DFT results

Calculations on BaAgBiSe3 (space group P21/m) with PBEsol yield a G_Hill of 21.29 GPa, a modulus of elasticity (Hill average) of 54.32 GPa, an isotropic Poisson ratio (VRH) of 0.276, a longitudinal acoustic velocity (polycrystalline average) of 3.175 km s⁻¹ and a vt (polycrystal) of 1.767 km s⁻¹.

With PBEsol, we obtain for Sc4Hf3ZrN8 (space group No. 166) a density of states within about 0.4 eV of the Fermi energy of 0.224 states/eV per atom.